Computed values

| formula | symmetry | system | theory | remark | result |
|---|---|---|---|---|---|
| an isolated pair of neutral Ge and Cd atoms | - | lowest electronic state found, positive if the Cd end is positive | scalar-relativistic r2SCAN | - | dipole moment at a separation of 0.8 Å -1.11 D; dipole moment at a separation of 0.9 Å 0.28 D; dipole moment at a separation of 1 Å -0.39 D; dipole moment at a separation of 1.1 Å -0.97 D; dipole moment at a separation of 1.2 Å -0.49 D; dipole moment at a separation of 1.3 Å -0.08 D |
| Al2O3 on (110) In0.5Ga0.5As | - | O atom (bonded to 3 Al at 1.75 to 1.84 Å; 4.0 Å into the amorphous Al2O3 from the interface) in a stack | HSE06 | one small model of the interface; the alloy is an ordered stand-in | IAO atomic charge of oxygen in the electronic ground state -0.90 e |
| an isolated pair of neutral Li and Lu atoms | - | lowest electronic state found, head-on collision, by centre-of-mass energy | scalar-relativistic PBE0 | not checked against measurements | r_min at 1000 eV 0.3437 angstrom; r_min at 3000 eV 0.2168 angstrom |
| the gas-phase dissociative ionization e⁻ + ZrFCl → ZrCl⁺ + F + 2 e⁻ | - | - | r2SCAN-D4//ωB97X-D3(BJ) | not checked against measurements | Eth (thermochemical, 0 K) 13.43 eV |
| SiBr3CH3···Al(CH3)2Br product complex formed by gas-phase ligand exchange between SiBr4 and Al(CH3)3 | - | multiplicity = 1 | PBE0-D3(BJ)//ωB97X-D3(BJ) | not checked against measurements | relative enthalpy at 298 K (vs. separated reactants) -145.1 kJ/mol |
| SiBr2I2 on the Si-terminated (111) surface of C54-phase TiSi2 | - | - | rev-vdW-DF2 | - | ΔZPE_ads 0.01 eV; net Bader charge of the adsorbate -0.08 e; adsorption-induced work function shift Δφ for a surface area of 1.36 nm² per adsorbate -0.21 eV; wavenumber of the stiffest harmonic adsorbate mode 447 cm^-1 |
| bare W(110) slab | - | reaction Hf(OiPr)4 → Hf(OiPr)3* + OiPr* (Hf(OiPr)4 = tetraisopropoxohafnium) at a full inhibitor layer of aniline (bound by aniline → C6H6N* + ½ H2; 2.0 per nm²), less one molecule per cell,, lateral cell area 1.48 nm², under 10 Pa of gas | transition-state theory on r2SCAN+rVV10 | not checked against measurements; an unconfirmed saddle; the product can fall back, so it assumes a further step that takes 1 s; with estimated vibrations | log10 of the site-normalized net reaction rate in s⁻¹ at 150 °C, with competing channels neglected -8.4; log10 of the site-normalized net reaction rate in s⁻¹ at 250 °C, with competing channels neglected -6.8; log10 of the site-normalized net reaction rate in s⁻¹ at 350 °C, with competing channels neglected -5.7 |
| CH2OH_ads → CH2_ads + OH_ads on Mo2N(001) (β phase, Mo/N surface termination) | - | - | harmonic transition-state theory on rev-vdW-DF2 | this method missed its lab check on barriers; the program warned about an electronic state | base-10 logarithm of the forward reaction rate constant in s⁻¹ at 200 °C 8.6; base-10 logarithm of the forward reaction rate constant in s⁻¹ at 300 °C 9.3; base-10 logarithm of the forward reaction rate constant in s⁻¹ at 400 °C 9.9 |
| MgO | No. 225 | O vacancy, +2 charge state, 1 × 10²⁰ defects per cm³, excluding phonon scattering by free carriers | r2SCAN + T-matrix and Boltzmann transport | this method missed its lab check on dopants that give free carriers; the defect's scattering is probably a little low; a lower structure may have been missed; this charge state may not be the stable one | κL at 200 K 63.6 W/(m·K); κL at 400 K 32.2 W/(m·K); κL at 600 K 21.2 W/(m·K) |
| amorphous SiO2 surface with an OH density of 4.1 nm⁻² | - | tricarbonyl(2,3-dimethylbutadiene)ruthenium adsorbed on a full inhibitor layer of acetic acid (bound by AcOH + OH* → C2H3O2* + H2O; 3.4 per nm²), supercell area of 1.45 nm² | transition-state theory on r2SCAN+rVV10 | not checked against measurements; one patch of a glass that a learned potential made; the slab has a lower form; with estimated vibrations | kB T² d ln k_des/dT for molecular desorption at 250 °C 0.67 eV; lg(A/s⁻¹) for desorption of the undissociated molecule, T = 250 °C 18.4; log10 k_des (k_des in s⁻¹) for desorption of the intact molecule at 150 °C 10.5; log10 k_des (k_des in s⁻¹) for desorption of the intact molecule at 250 °C 12.0; log10 k_des (k_des in s⁻¹) for desorption of the intact molecule at 350 °C 13.0 |
| LaAg3Al2 | No. 191 | r²SCAN geometry | LAK | - | G/A (ballistic) across (0001) 0.541 ×10¹⁵ S/m²; G/A (ballistic) across (10-10) 0.448 ×10¹⁵ S/m²; G/A (ballistic) across (11-20) 0.459 ×10¹⁵ S/m²; G/A (ballistic) across (10-11) 0.556 ×10¹⁵ S/m² |
| diamond cubic Si | - | gold-nitrogen pair (Au_Si–N_Si), charge 0, spin 1, about C3v symmetry, nucleus: Si with 4 Si at 2.34 to 2.36 Å, 3.82 Å from the atom with the most spin, mean of 3 alike | PBEsol on HSE06 geometries | the ground state is unsure; the isotropic part lacks core polarization | isotropic hyperfine constant a(²⁹Si) 1.75 MHz; b(²⁹Si) (A∥ = a + 2b) 0.41 MHz |